{"compound": "methylated a-SiO2 (SiOCH model) with 2.8 Si-CH3 and 1.4 OH per nm²", "system": "(tert-butyl)(dimethylamino)dimethylsilane adsorbed, supercell area of 1.45 nm²", "method": "transition-state theory on ωB97M-V//r²SCAN+rVV10", "remark": "not checked against measurements; one patch of a glass that a learned potential made; the slab may have a lower form", "Arrhenius activation energy for molecular desorption (250 °C) [eV]": 0.75, "log10 of the molecular desorption rate constant in s⁻¹ at 150 °C": 10.2, "log10 of the molecular desorption rate constant in s⁻¹ at 250 °C": 11.9, "log10 of the molecular desorption rate constant in s⁻¹ at 350 °C": 13.0}
{"compound": "β-Si3N4(0001) with 6.0 OH and 6.0 NH per nm²", "system": "HfI4 adsorbed, 1.50 nm² cell", "method": "transition-state theory on r²SCAN+rVV10", "remark": "not checked against measurements; includes a surface proton's move; the slab has a lower form", "Arrhenius activation energy for molecular desorption (250 °C) [eV]": 1.46, "log10 of the desorption prefactor of the molecularly adsorbed species in s⁻¹ at 250 °C": 18.3, "log10 of the molecular desorption rate constant in s⁻¹ at 150 °C": 0.9, "log10 of the molecular desorption rate constant in s⁻¹ at 250 °C": 4.3, "log10 of the molecular desorption rate constant in s⁻¹ at 350 °C": 6.5, "log10 of the molecular desorption rate constant in s⁻¹ at 450 °C": 8.1}
{"compound": "bare Mo(110) surface", "system": "GaCl3 adsorbed on a full inhibitor layer of aniline (bound by aniline → C6H6N* + ½ H2; 2.6 per nm²), supercell area of 1.54 nm²", "method": "transition-state theory on r²SCAN+rVV10", "remark": "not checked against measurements; with estimated vibrations", "Arrhenius activation energy for molecular desorption (250 °C) [eV]": 1.45, "log10 of the desorption prefactor of the molecularly adsorbed species in s⁻¹ at 250 °C": 17.2, "log10 of the molecular desorption rate constant in s⁻¹ at 150 °C": -0.1, "log10 of the molecular desorption rate constant in s⁻¹ at 250 °C": 3.2, "log10 of the molecular desorption rate constant in s⁻¹ at 350 °C": 5.5}
{"compound": "amorphous Al2O3 surface with an OH density of 7.2 nm⁻²", "system": "tricarbonyl(cycloheptatriene)molybdenum adsorbed on a full inhibitor layer of (dimethylamino)trimethylsilane (bound by SiMe3(NMe2) + H* → SiC3H9* + C2H7N; 2.7 per nm²), supercell area of 1.11 nm²", "method": "transition-state theory on ωB97M-V//r²SCAN+rVV10", "remark": "not checked against measurements; one patch of a glass that a learned potential made; the slab has a lower form; with estimated vibrations", "Arrhenius activation energy for molecular desorption (250 °C) [eV]": 0.78, "log10 of the molecular desorption rate constant in s⁻¹ at 150 °C": 8.7, "log10 of the molecular desorption rate constant in s⁻¹ at 250 °C": 10.5, "log10 of the molecular desorption rate constant in s⁻¹ at 350 °C": 11.6}
{"compound": "a-WO3 with 4.1 OH/nm² (W native oxide model)", "system": "MoF6 adsorbed, supercell area of 1.46 nm²", "method": "transition-state theory on HSE06-D3(BJ)//r²SCAN+rVV10", "remark": "not checked against measurements; one patch of a glass that a learned potential made", "Arrhenius activation energy for molecular desorption (250 °C) [eV]": 0.33, "log10 of the molecular desorption rate constant in s⁻¹ at 150 °C": 11.3, "log10 of the molecular desorption rate constant in s⁻¹ at 250 °C": 12.1, "log10 of the molecular desorption rate constant in s⁻¹ at 350 °C": 12.6, "log10 of the molecular desorption rate constant in s⁻¹ at 450 °C": 12.9}
{"compound": "hydroxylated (-111) surface of monoclinic ZrO2, with 4.5 bridging OH groups per nm²", "system": "H2O adsorbed on a full inhibitor layer of acetic acid (bound by AcOH + OH* → C2H3O2* + H2O; 4.5 per nm²), supercell area of 1.33 nm²", "method": "transition-state theory on HSE06-D3(BJ)//r²SCAN+rVV10", "remark": "r2SCAN+rVV10 missed its lab check on layers' densities and losses", "Arrhenius activation energy for molecular desorption (250 °C) [eV]": 1.02, "log10 of the molecular desorption rate constant in s⁻¹ at 150 °C": 4.3, "log10 of the molecular desorption rate constant in s⁻¹ at 250 °C": 6.6, "log10 of the molecular desorption rate constant in s⁻¹ at 350 °C": 8.2, "log10 of the molecular desorption rate constant in s⁻¹ at 450 °C": 9.3}
{"compound": "bare Cu(111)", "system": "tetrakis(ethylmethylamido)hafnium adsorbed, 1.48 nm² cell", "method": "transition-state theory on optB88-vdW//r²SCAN+rVV10", "remark": "not checked against measurements", "Arrhenius activation energy for molecular desorption (250 °C) [eV]": 1.45, "log10 of the molecular desorption rate constant in s⁻¹ at 150 °C": 4.3, "log10 of the molecular desorption rate constant in s⁻¹ at 250 °C": 7.7, "log10 of the molecular desorption rate constant in s⁻¹ at 350 °C": 9.9, "log10 of the molecular desorption rate constant in s⁻¹ at 450 °C": 11.5}
{"compound": "bare TiN(100) surface", "system": "MoOCl4 adsorbed on a full inhibitor layer of pyridine (bound by pyridine → C5H4N* + ½ H2; 4.5 per nm²), less one molecule per cell,, supercell area of 1.78 nm²", "method": "transition-state theory on rev-vdW-DF2//r²SCAN+rVV10", "remark": "not checked against measurements; with estimated vibrations", "Arrhenius activation energy for molecular desorption (400 °C) [eV]": 2.28, "log10 of the molecular desorption rate constant in s⁻¹ at 250 °C": -3.7, "log10 of the molecular desorption rate constant in s⁻¹ at 400 °C": 1.2, "log10 of the molecular desorption rate constant in s⁻¹ at 550 °C": 4.3}
{"compound": "bare Ru(0001) surface", "system": "RuO4 adsorbed on a full inhibitor layer of benzaldehyde (bound by benzaldehyde → C7H5O* + ½ H2; 2.5 per nm²), less one molecule per cell,, supercell area of 1.57 nm²", "method": "transition-state theory on rev-vdW-DF2//r²SCAN+rVV10", "remark": "not checked against measurements; the adsorbed precursor has a lower state, perhaps behind a barrier; with estimated vibrations", "Arrhenius activation energy for molecular desorption (250 °C) [eV]": 3.80, "log10 of the molecular desorption rate constant in s⁻¹ at 150 °C": -27.6, "log10 of the molecular desorption rate constant in s⁻¹ at 250 °C": -18.9, "log10 of the molecular desorption rate constant in s⁻¹ at 350 °C": -13.0}
{"compound": "amorphous HfO2 surface with an OH density of 6.7 nm⁻²", "system": "HfCl4 adsorbed on a full inhibitor layer of butylamine (bound by BuNH2 + OH* → C4H10N* + H2O; 4.2 per nm²), supercell area of 1.19 nm²", "method": "transition-state theory on r²SCAN+rVV10", "remark": "not checked against measurements; it binds more strongly between the inhibitors; one patch of a glass that a learned potential made; rates may be too high at low temperature; with estimated vibrations", "Arrhenius activation energy for molecular desorption (250 °C) [eV]": 0.67, "log10 of the desorption prefactor of the molecularly adsorbed species in s⁻¹ at 250 °C": 18.6, "log10 of the molecular desorption rate constant in s⁻¹ at 150 °C": 10.6, "log10 of the molecular desorption rate constant in s⁻¹ at 250 °C": 12.1}
{"compound": "disordered RuO2 layer on Ru(0001), with 3.8 OH per nm² (a model of ruthenium's native oxide)", "system": "aniline adsorbed, 1.57 nm² cell", "method": "transition-state theory on rev-vdW-DF2//r²SCAN+rVV10", "remark": "not checked against measurements; its electronic state is in doubt; one patch of a glass that a learned potential made", "Arrhenius activation energy for molecular desorption (250 °C) [eV]": 1.39, "log10 of the molecular desorption rate constant in s⁻¹ at 150 °C": 1.8, "log10 of the molecular desorption rate constant in s⁻¹ at 250 °C": 5.0, "log10 of the molecular desorption rate constant in s⁻¹ at 350 °C": 7.1, "log10 of the molecular desorption rate constant in s⁻¹ at 450 °C": 8.6}
{"compound": "bare C54-TiSi2(001)", "system": "bis(cyclopentadienyl)ruthenium adsorbed, 1.57 nm² cell", "method": "transition-state theory on r²SCAN+rVV10", "remark": "not checked against measurements; includes a rearrangement of the surface; the adsorbed molecule has a nearly broken bond; the slab has a lower form", "Arrhenius activation energy for molecular desorption (250 °C) [eV]": 2.20, "log10 of the desorption prefactor of the molecularly adsorbed species in s⁻¹ at 250 °C": 16.8, "log10 of the molecular desorption rate constant in s⁻¹ at 150 °C": -9.5, "log10 of the molecular desorption rate constant in s⁻¹ at 250 °C": -4.4, "log10 of the molecular desorption rate constant in s⁻¹ at 350 °C": -1.0, "log10 of the molecular desorption rate constant in s⁻¹ at 450 °C": 1.4}